Computed values

Compound	Case	Functional	Remark	Closest bonding distance of adsorbate O to surface Mo [Å]
Si(nPr)(OMe)3 adsorbed on Mo(110), with half a layer of O in threefold hollows (2×1)	non-dissociative adsorption, θ = 0.55 nm⁻²	rev-vdW-DF2	-	2.42
EtOH adsorbed on bare β-Mo2N(001)	non-dissociative adsorption, θ = 0.69 nm⁻²	rev-vdW-DF2	the surface is metastable, as it has a lower form	2.27